First-principles data

* methylated amorphous SiO<sub>2</sub> with 2.8 × 10¹⁴ Si-CH<sub>3</sub>/cm² and 1.4 × 10¹⁴ OH/cm² (SiOCH model), bis(acetylacetonato)dicarbonylruthenium adsorbed on a full inhibitor layer of bis(dimethylamino)dimethylsilane (bound by SiMe2(NMe2)2 + H* → SiC4H12N* + C2H7N; 0.7 per nm²), A = 1.45 nm² per cell: transition-state theory on HSE06-D3(BJ)//r2SCAN+rVV10 (remark: not checked against measurements; one patch of a glass that a learned potential made; the slab may have a lower form; with estimated vibrations) k<sub>B</sub> T² d ln k<sub>des</sub>/dT for molecular desorption at 250 °C 0.79 eV, 150 °C rate constant for desorption as the intact molecule, as log10(k/s⁻¹) 9.3, 250 °C rate constant for desorption as the intact molecule, as log10(k/s⁻¹) 11.1, 350 °C rate constant for desorption as the intact molecule, as log10(k/s⁻¹) 12.3